DFT results

tetragonal Mg2LaZn2 (#139), -3% biaxial strain in the (110) plane | vdW-DF2 | calculated band gap 0.00 eV
Sc2TiPd3 (P2/m) | PBEsol | calculated band gap 0.00 eV